DFT results

Formula  Space group  System  Method  Remark  Result
TaPt6Al  P4/mmm  -  r2SCAN meta-GGA  without LO-TO splitting  highest zone-center phonon frequency 234 cm⁻¹
KTl2NbSe4  I-42m  -  DFT (PBEsol)  -  hole mass (harmonic mean over directions) 0.478 m_e; shear modulus (Hill average) 5.15 GPa; Young's modulus (Hill average) 14.30 GPa; elastic constant C11 53.45 GPa; elastic constant C12 9.87 GPa
HfPt2B2  I4/mmm  -  MACE-MPA-0 (machine-learned potential)  -  formation energy -0.57 eV per atom
NaLiCd3O4  Cm  -  r2SCAN meta-GGA  without LO-TO splitting  highest zone-center phonon frequency 538 cm⁻¹
Sr2Au3Ge  R-3m  +1.5% biaxial strain in the (0001) plane  MACE-MPA-0 (machine-learned potential)  -  volume 23.7 Å³ per atom
Be2SrAs2  P-3m1  -  PET-MAD-S 1.6 (machine-learned potential)  -  bulk modulus 65 GPa
Pt3Ag  C2/m  -  DFT (PBEsol)  -  density of states within about 0.4 eV of the Fermi level 1.110 states/eV per atom
Ba4SrTe5  R-3m  +2.4% uniaxial strain along [0001]  MS-PBEl  -  energy relative to the unstrained cell 2.526 meV/atom; uniaxial stress, positive in tension 0.812 GPa
SnGe2Sb2Te6  R3m  at 6 GPa  r²SCAN+rVV10  -  change in volume -11.67 %
AuBiOTe  Cmme  at 3 GPa  MS2  -  density of states within about 0.2 eV of the Fermi level 0.021 states/eV per atom
MgSb2F8  C2/m  -  r²SCAN+D3(BJ)  -  volume 14.1 Å³ per atom
Y2TeSeF2  C2/m  -0.5% equibiaxial strain in (010)  r2SCAN meta-GGA  -  lowest optical phonon at the zone centre (negative if imaginary) 31.80 cm⁻¹; mean electronic relative permittivity 5.766; long-wavelength refractive index (mean over directions) 2.401
CoAgTe4  P2/m  at 0.5 GPa  SevenNet-l3i5 (machine-learned potential)  without LO-TO splitting  highest zone-center phonon frequency 230 cm⁻¹
PbCd2SeTe2  Cm  +1.5% uniaxial strain along [010]  r2SCAN meta-GGA  -  computed smallest direct gap 1.793 eV
Al6As5Sb  C222  -  B3LYP  -  computed band gap 2.37 eV
TaAu  Pmmn  -  r2SCAN meta-GGA  without LO-TO splitting  highest zone-center phonon frequency 176 cm⁻¹
SrPtTeO6  P312  -  r²SCAN+D3(BJ)  -  volume 14.1 Å³ per atom
Ba2IrH5  I4mm  -  RPA@r²SCAN  -  formation energy -0.58 eV per atom
ordered Ge0.5Sn0.5S0.75Se0.25  R3m  strained +3.38% in shear between [1-100] and [0001]  r2SCAN meta-GGA  doubtful: it relaxed to a cell whose proportions differ from the given one's by over 8%  energy relative to the unstrained cell 2.139 meV/atom; shear stress 0.815 GPa
Cd3Zn3S2Te4  P3m1  -  HSE06 hybrid DFT  -  computed band gap 0.91 eV
VRuPtAu  Pmmm  -  PBEsol+DMFT  -  largest lasting moment of a d shell in the paramagnet 0.713 μB; largest instantaneous moment of a d shell 1.997 μB; mass enhancement of the quasiparticles 1.529
Cu2SiO4  I-42d  -0.8% equibiaxial strain in (001)  MS-B86bl  -  net magnetic moment 0.29 μB per atom
Cd4Cu  I4/mmm  -  optB88-vdW  -  density of states within about 0.2 eV of the Fermi level 0.350 states/eV per atom
Ni4Ag4Ge  I4/mmm  -  MACE-MPA-0 (machine-learned potential)  -  volume 14.6 Å³ per atom
YNi2Ge2  I4/mmm  -  HSE06 hybrid DFT  -  density of states within about 0.2 eV of the Fermi level 0.450 states/eV per atom
MgYSiGe2  P3m1  in the MgYGaGe2 lattice  r2SCAN meta-GGA  -  density of states within about 0.2 eV of the Fermi level 0.438 states/eV per atom; Drude plasma energy (mean over directions) 4.526 eV; Drude plasma energy (in the basal plane) 5.153 eV; Drude plasma energy (along c) 2.888 eV; resistivity times mean free path, ρλ (mean over directions) 16.07 10⁻¹⁶ Ω m²; resistivity times mean free path, ρλ (in the basal plane) 12.97 10⁻¹⁶ Ω m²
Sn2PbSi  P-6m2  -  SevenNet-l3i5 (machine-learned potential)  doubtful: it relaxed to a cell whose proportions differ from the given one's by over 8%  elastic constant C44 7.66 GPa; Poisson's ratio (Hill average) 0.382; longitudinal speed of sound in a polycrystal 2.919 km/s; transverse speed of sound in a polycrystal 1.275 km/s; elastic Debye temperature 132.7 K
BaZn2SnGe  Imm2  -  r2SCAN meta-GGA  -  volume 23.8 Å³ per atom
Al4NP2As  Pmm2  -  vdW-DF2  -  computed band gap 1.07 eV
Nb2SnS6  P-3m1  -  r²SCAN+rVV10  -  density 4.433 g/cm³; mean distance to the nearest neighbour 2.506 Å; lattice constant a 3.479 Å; lattice constant c 17.76 Å; mean distance from the Nb site to its 6 nearest neighbours 2.496 Å
Ge3S2Se2Te2  P3m1  -  PET-OMAD-S (machine-learned potential)  doubtful: it includes the strain energy of another functional's geometry  formation energy -0.12 eV per atom
MoPt2  Fd-3m  -  HSE06 hybrid DFT  doubtful: it includes the strain energy of another functional's geometry  formation energy 0.19 eV per atom